Computed values

According to r²SCAN, a Ga atom (bonded to 4 O; 3.93 Å from the defect) at an O vacancy (charge 0; the missing O was bonded to 1 In, 1 Ga and 2 Zn; nearest metals Ga at 1.5 Å, Zn at 1.7 Å, In at 2.3 Å, Zn at 2.6 Å and Zn at 3.3 Å) in non-crystalline InGaZnO4 (remark: such values missed their lab check; a learned potential made the glass; the sign means little, as η is near 1) has a ⁷¹Ga quadrupole coupling C_Q (eQV_zz/h) of -12.1 MHz and an asymmetry parameter η of the electric field gradient tensor of 0.95.